With DFT (r2SCAN), we obtain for a Zn atom (bonded to 5 O; 2.46 Å from the defect) at interstitial H (charge -1; as a hydroxyl; nearest metals Zn at 2.2 Å, Ga at 2.5 Å, Zn at 2.5 Å, Zn at 2.7 Å and Ga at 3.0 Å) in amorphous Ga-Zn oxide (Ga:Zn = 1:1) (remark: such values missed their lab check; a learned potential made the glass; metals trap two of the electrons) a zinc-67 quadrupolar coupling C_Q of 12.5 MHz and a η_Q of 0.40.
With LAK on r2SCAN geometries, we obtain for a Zn atom (bonded to 4 O; 3.75 Å from the defect) at an O vacancy holding one H (charge -1; as H on metal; the missing O was bonded to 4 Zn; nearest metals Zn at 1.6 Å, Zn at 1.7 Å, Zn at 1.7 Å, Zn at 2.2 Å and Zn at 3.5 Å) in amorphous oxide of Ga and Zn in the atomic ratio 1:5 (remark: such values missed their lab check; a learned potential made the glass; metals trap two of the electrons, and in HSE06 such forms are almost never as stable as charge +1) a zinc-67 quadrupolar coupling C_Q of 20.7 MHz.
Calculations on a Zn atom (neighbours O at 1.93, 1.96, 2.00 and 2.01 Å; nearest metal Zn at 2.77 Å; 2.16 Å from the defect) at an O vacancy (charge +2; the missing O was bonded to 2 Ga and 2 Zn; nearest metals Ga at 2.1 Å, Zn at 2.2 Å, Zn at 2.4 Å, Ga at 2.4 Å and Zn at 3.2 Å) in amorphous In-Ga-Zn oxide (In:Ga:Zn = 2:1:3) with LAK on r2SCAN geometries (remark: such values missed their lab check; a learned potential made the glass) yield a zinc-67 quadrupolar coupling C_Q of 24.0 MHz and a η_Q of 0.28.
With HSE06 on r2SCAN geometries, we obtain for a Zn atom (bonded to 4 O; 2.82 Å from the defect) at interstitial H (charge +1; as a hydroxyl; nearest metals Ga at 2.5 Å, Zn at 2.5 Å, Zn at 2.8 Å, Ga at 3.0 Å and Zn at 3.3 Å) in amorphous Ga-Zn oxide (Ga:Zn = 1:2) (remark: such values missed their lab check; a learned potential made the glass; includes a lasting rearrangement of the glass) a zinc-67 quadrupolar coupling C_Q of -12.7 MHz.
Calculations on a Zn atom (bonded to 4 O; 3.26 Å from the defect) at interstitial H (charge -1; as a hydroxyl; nearest metals Ga at 2.5 Å, In at 2.6 Å, In at 2.7 Å, Zn at 2.8 Å and In at 2.8 Å) in amorphous In-Ga-Zn oxide (In:Ga:Zn = 3:1:1) with DFT (r2SCAN) (remark: such values missed their lab check; a learned potential made the glass; it may ionize in a larger cell; metals trap two of the electrons, and in HSE06 such forms are almost never as stable as charge +1) yield a zinc-67 quadrupolar coupling C_Q of -26.7 MHz and a η_Q of 0.70.
Calculations on a Zn atom (bonded to 4 O; 3.07 Å from the defect) at interstitial H (charge -1; as H on metal; nearest metals Zn at 1.6 Å, Ga at 2.2 Å, Ga at 2.6 Å, Ga at 3.0 Å and Zn at 3.1 Å) in amorphous InGaZnO_x (In/Ga/Zn molar ratio 1/1/4) with LAK on r2SCAN geometries (remark: such values missed their lab check; a learned potential made the glass; usually not the lowest form at this charge; includes a lasting rearrangement of the glass) yield a zinc-67 quadrupolar coupling C_Q of 19.8 MHz.
With DFT (r2SCAN), we obtain for a Zn atom (neighbours O at 1.92, 1.97 and 2.27 Å; H at 1.59 Å; nearest metal Zn at 2.56 Å; 1.59 Å from the defect) at interstitial H (charge -1; as H on metal; nearest metals Zn at 1.6 Å, Zn at 1.7 Å, In at 3.0 Å, Zn at 3.0 Å and In at 3.1 Å) in amorphous In-Zn oxide (In:Zn = 1:3) (remark: such values missed their lab check; a learned potential made the glass; the structure isn't a minimum in HSE06; usually not the lowest form at this charge) a zinc-67 quadrupolar coupling C_Q of 44.1 MHz and a η_Q of 0.71.
With DFT (r2SCAN), we obtain for a Zn atom (bonded to 4 O at 1.93 to 2.20 Å) in amorphous oxide of In and Zn in the atomic ratio 1:5 (defect-free, melt-quenched sample 5) (remark: such values missed their lab check; a learned potential made the glass; the sign means little, as η is near 1) a zinc-67 quadrupolar coupling C_Q of 27.8 MHz and a η_Q of 0.94.
Calculations on a Zn atom (bonded to 4 O at 1.93 to 2.01 Å) in amorphous In-Ga-Zn oxide (In:Ga:Zn = 5:1:6) (defect-free, quenched sample 7) with DFT (r2SCAN) (remark: such values missed their lab check; a learned potential made the glass) yield a zinc-67 quadrupolar coupling C_Q of -10.3 MHz and a η_Q of 0.54.
Calculations on a Zn atom (bonded to 4 O at 1.93 to 2.19 Å) in amorphous InGaZnO_x (In/Ga/Zn molar ratio 1/3/6) (defect-free, melt-quenched sample 5) with DFT (r2SCAN) (remark: such values missed their lab check; a learned potential made the glass) yield a zinc-67 quadrupolar coupling C_Q of 24.8 MHz and a η_Q of 0.25.
Calculations on a Zn atom (bonded to 4 O at 1.94 to 2.11 Å) in amorphous In-Zn oxide (In:Zn = 1:1) (defect-free, quenched sample 5) with HSE06 on r2SCAN geometries (remark: such values missed their lab check; a learned potential made the glass) yield a zinc-67 quadrupolar coupling C_Q of 19.5 MHz.
Calculations on a Zn atom (bonded to 4 O; 3.38 Å from the defect) at an O vacancy holding two H (charge 0; as two H on metals; the missing O was bonded to 1 In, 1 Ga and 1 Zn; nearest metals Zn at 1.8 Å, Ga at 2.1 Å, In at 2.6 Å, Ga at 3.1 Å and Ga at 3.2 Å) in amorphous InGaZnO_x (In/Ga/Zn molar ratio 1/2/1) with HSE06 on r2SCAN geometries (remark: such values missed their lab check; a learned potential made the glass) yield a zinc-67 quadrupolar coupling C_Q of 44.3 MHz.
With HSE06 on r2SCAN geometries, we obtain for a Zn atom (bonded to 4 O at 1.92 to 2.06 Å) in amorphous oxide of Ga and Zn in the atomic ratio 5:1 (defect-free, melt-quenched sample 3) (remark: such values missed their lab check; a learned potential made the glass) a zinc-67 quadrupolar coupling C_Q of -13.4 MHz.
With DFT (r2SCAN), we obtain for a Zn atom (bonded to 4 O; 3.18 Å from the defect) at an O vacancy with one H 2.1 Å away (charge -1; as H on metal; the missing O was bonded to 1 In, 1 Ga and 1 Zn; the metals nearest to the vacant site are Zn at 1.5 Å, Ga at 1.6 Å, In at 2.4 Å, Ga at 3.1 Å and Zn at 3.3 Å) in amorphous InGaZnO_x (In/Ga/Zn molar ratio 1/3/2) (remark: such values missed their lab check; a learned potential made the glass; the structure isn't a minimum in HSE06; metals trap two of the electrons, and in HSE06 such forms are almost never as stable as charge +1) a zinc-67 quadrupolar coupling C_Q of 20.1 MHz and a η_Q of 0.69.
With HSE06 on r2SCAN geometries, we obtain for a Zn atom (with a share of the trapped electrons; neighbours O at 1.96 and 2.08 Å; nearest metal Zn at 2.31 Å; 3.88 Å from the defect) at interstitial H (charge -1; as a hydroxyl; nearest metals Ga at 2.5 Å, Zn at 2.5 Å, Zn at 2.5 Å, Zn at 2.6 Å and Ga at 2.7 Å) in amorphous oxide of Ga and Zn in the atomic ratio 2:1 (remark: such values missed their lab check; a learned potential made the glass; metals trap two of the electrons; includes a lasting rearrangement of the glass; the sign means little, as η is near 1) a zinc-67 quadrupolar coupling C_Q of 35.3 MHz and a η_Q of 0.90.
With DFT (r2SCAN), we obtain for a Zn atom (bonded to 4 O and 1 H; to 4 O without the defect; 2.00 Å from the defect) at interstitial H (charge -1; as H on metal; nearest metals In at 1.8 Å, Ga at 2.0 Å, Zn at 2.0 Å, Ga at 2.8 Å and Ga at 3.1 Å) in amorphous InGaZnO_x (In/Ga/Zn molar ratio 3/2/1) (remark: such values missed their lab check; a learned potential made the glass; usually not the lowest form at this charge) a zinc-67 quadrupolar coupling C_Q of -13.0 MHz and a η_Q of 0.43.